{"formula": "CH/Rh(211)", "xc": "rev-vdW-DF2", "minimum adsorbate–surface C–Rh distance [Å]": 2.09, "C–H bond distance in the adsorbate [Å]": 1.11}